Compound  Symmetry  System  Functional  Result
monoclinic Fe₂CoNiB₄  Pm, monoclinic  +1% biaxial strain in the (010) plane  DFT-PBEsol  longest distance from Co to its first shell of neighbours 2.139 Å; strain normal to the (010) plane -1.034 %
orthorhombic CoNiGeSi  Pmn2₁, orthorhombic  -  DFT-PBE  longest distance from Co to its first shell of neighbours 2.845 Å
monoclinic Ti₂TaCo₃  Cm, monoclinic  -0.8% uniaxial strain along [001]  DFT (r2SCAN)  longest distance from Co to its first shell of neighbours 2.944 Å; mean transverse strain 0.335 %
Ir2CoNi5Si8  Pm  at 1.5 GPa  DFT-PBE  longest distance from Co to its first shell of neighbours 2.846 Å; change in volume -0.814 %
orthorhombic Co₃Pd₃In₂Bi₂  Pmm2, orthorhombic  -  DFT-PBEsol  longest distance from Co to its first shell of neighbours 2.913 Å
orthorhombic CoAgSi₂  Pmc2₁, orthorhombic  -3% biaxial strain in the (100) plane  DFT-PBEsol  longest distance from Co to its first shell of neighbours 2.398 Å; strain normal to the (100) plane 4.554 %
Co5Pd  Amm2  +3% biaxial strain in the (001) plane  DFT-PBEsol  longest distance from Co to its first shell of neighbours 2.675 Å; strain normal to the (001) plane -2.248 %
Co2InSb  P21  -1.5% uniaxial strain along [001]  DFT (r2SCAN)  longest distance from Co to its first shell of neighbours 3.236 Å; mean transverse strain 0.524 %
Fe3CoNi2  Pmmm  at 2.5 GPa  DFT-PBE  longest distance from Co to its first shell of neighbours 2.531 Å; change in volume -1.272 %
orthorhombic CoNiGe₂  Pmc2₁, orthorhombic  -1.5% biaxial strain in the (100) plane  DFT-PBE  longest distance from Co to its first shell of neighbours 2.887 Å; strain normal to the (100) plane 2.182 %
YMnCo  Imma  +1% biaxial strain in the (001) plane  DFT-PBEsol  longest distance from Co to its first shell of neighbours 3.008 Å; strain normal to the (001) plane -1.054 %
CoAg2Cu  Pmm2  at 12 GPa  DFT-PBEsol  longest distance from Co to its first shell of neighbours 2.716 Å; change in volume -6.698 %